Simulation summary

Formula	Functional	Remark	Work of separation [J/m²]	Work of adhesion (at most twice the metal's surface energy) [J/m²]	Contact angle [degrees]
Ru (0001) on a Cu2O (111) (cuprite type) substrate	r²SCAN+rVV10	this method failed its lab check	2.43	2.43	104